Calculated properties

Calculations on Hg2Cd4SeS5 in P3m1, No. 156 (+4.5% biaxial strain in the (11-20) plane) with revPBE+D3(BJ) (remark: doubtful: it includes the strain energy of another functional's geometry) yield an E(ε) − E(0) of 20.85 meV/atom.
With GFN1-xTB (tight binding), we obtain for the tin silicide Sn7Si5 in P3m1, No. 156 (-1.2% uniaxial strain along [11-20]) an E(ε) − E(0) of 0.693 meV/atom and a uniaxial stress σ (positive in tension) of -0.421 GPa.
With PET-MAD-S 1.6 (machine-learned potential), we obtain for the molybdenum zirconium nitride Mo2ZrN3 in P-6m2, No. 187 a lowest zone-center optical phonon frequency (negative if imaginary) of 72.81 cm⁻¹.
With MACE-MPA-0 (machine-learned potential), we obtain for MgSiCSe in R3m an elastic stiffness coefficient c44 of 5.47 GPa and a polycrystalline Poisson's ratio ν (Hill average) of 0.373.